Calculated properties

Task: estimate the hybrid DFT (HSE06) result for Y6PdIn2 (P-62m, no. 189).
Answer: calculated band gap 0.00 eV

Q: What does DFT (r2SCAN) give for Y2RuZnC (P4/mmm, no. 123) ((100) in-plane biaxial strain of +2%)?
A: The calculated band gap is 0.00 eV.

Task: estimate the DFT (r2SCAN) result for Ti4Co8Sn3Si (R-3m, no. 166) (at the lattice parameters of Mn4Co8Sn3Si).
Answer: calculated band gap 0.00 eV

Q: What does rMGGAC give for Cs2Ge2Se5 (P21/c, no. 14)?
A: The calculated band gap is 3.04 eV.

Task: estimate the HSE06+D3(BJ) result for Na2La2AsCl5 (I4/mmm, no. 139).
Answer: calculated band gap 0.53 eV

Q: What does LAK give for Pt (Fm-3m) (-3.6% uniaxial strain along [001])?
A: The calculated band gap is 0.00 eV.
Measurements on unstrained Pt (Fm-3m) find a band gap of 0 eV (a metal, no gap).

Q: What does TPSSh give for Mg2SiS4 (P-3m1, no. 164)?
A: The calculated band gap is 3.24 eV.

Task: estimate the hybrid DFT (HSE06) result for Ba2AuCuBi2 (P-6m2, no. 187) (under 6 GPa pressure).
Answer: calculated band gap 0.00 eV